Within r²SCAN, Ba3FeN3 (space group P63/m) is found to have a net magnetization of 0.00 μ_B/atom.

NiRhTeO6 (space group P42nm) was studied in r2SCAN+U, where its net magnetization equals 0.33 μ_B/atom.

Mg2NiO3 (space group P-3m1) was studied in r2SCAN+U, where its net magnetization equals 0.33 μ_B/atom.

Within r2SCAN+rVV10, CsGdS2 (space group R-3m) is found to have a net magnetization of 0.00 μ_B/atom.

Y3N2 (space group R-3m) was studied in r2SCAN+rVV10, where its net magnetization equals 0.03 μ_B/atom.

Within r2SCAN+U, AgNi(SO4)2 (space group C2/m) is found to have a net magnetization of 0.00 μ_B/atom.

AgV2F12 (space group P-1) was studied in r2SCAN+rVV10, where its net magnetization equals 0.07 μ_B/atom.

CuAl2-type iron distannide was studied in r²SCAN, where its net magnetization equals 0.00 μ_B/atom.

La2InO2 (space group I4/mmm) was studied in r²SCAN, where its net magnetization equals 0.00 μ_B/atom.

ZnMnAl4Se8 (space group P-4) was studied in r2SCAN+rVV10, where its net magnetization equals 0.00 μ_B/atom.

manganese thiocyanate (Mn(SCN)2) (space group C2/m) was studied in r2SCAN+rVV10, where its net magnetization equals 0.00 μ_B/atom.

Gd4Zr3O12 (space group P1) was studied in r²SCAN, where its net magnetization equals 0.00 μ_B/atom.

Within r2SCAN+rVV10, CuSb2Xe4F20 (space group I-4) is found to have a net magnetization of 0.04 μ_B/atom.

YbCr4Al8 (space group I4/mmm) was studied in r²SCAN, where its net magnetization equals 0.00 μ_B/atom.

Within r2SCAN+U+rVV10, VN2F4 (space group P2/m) is found to have a net magnetization of 0.14 μ_B/atom.

La2MgCoO6 (space group R-3) was studied in r2SCAN+U, where its net magnetization equals 0.00 μ_B/atom.

Ce3AgSiS7 (space group P63) was studied in r²SCAN, where its net magnetization equals 0.00 μ_B/atom.

CoSiF6 (space group R-3) was studied in r2SCAN+U, where its net magnetization equals 0.00 μ_B/atom.

Within r2SCAN+U, Sr2TaVO6 (space group I4/m) is found to have a net magnetization of 0.00 μ_B/atom.

Within r²SCAN, NaLa2OsO6 (space group P21/c) is found to have a net magnetization of 0.00 μ_B/atom.

Cr5Al2C3 (space group R-3m) was studied in r²SCAN, where its net magnetization equals 0.00 μ_B/atom.